## SmAg2In (Fm-3m)
the free ion's multiplets results
300 K effective moment of the f-block ion in the free-ion limit: 1.6 Bohr magnetons

## B₂O₃ (Fdd2, orthorhombic), compare: structure
PBEsol against the same structure results
E − E_ref (PBEsol, ref: lower-energy structure in the trial report): 28 meV/atom

## NbCoSi (Pnma, orthorhombic)
r2SCAN results
atomic volume: 13.2 Å3/atom

## β-LiFePO₄
r2SCAN+U+rVV10 results
crystal density: 3.74 g/cm^3
observed: LiFePO4 (triphylite, Pnma): density 3.6 g/cm³

## GdZrAs (I4/mmm, tetragonal)
r2SCAN results
atomic volume: 22.6 Å3/atom

## Rb₂NaInBr₆ (Fm-3m, cubic)
DD-RSH-CAM with spin-orbit coupling results
calculated bandgap: 4.79 eV

## Cs₃MnO₃ (P-1, triclinic)
a test of r2SCAN's magnetic order (no splitting calculated) results
mean altermagnetic spin-splitting energy calculated with the HSE06 hybrid functional: 0.000 eV

## NpOsPt (Cm, monoclinic)
PBE results
formation energy ΔEcp relative to the most competing phases: 42 meV/atom
DOS(EF): 2.29 per eV per atom

## YNbN₂I₂ (C2/m, monoclinic)
r2SCAN+rVV10 results
heat of formation: -1.42 eV atom⁻¹

## Rb₂OsO₄ (P-62m, hexagonal)
HSE06 results
calculated bandgap: 2.49 eV

## Mn₂SnBi₂ (Ibam, orthorhombic)
r2SCAN results
atomic volume: 24.8 Å3/atom

## Ba₂ZrReO₆ (Fm-3m, cubic)
PBE0 results
heat of formation: -2.83 eV atom⁻¹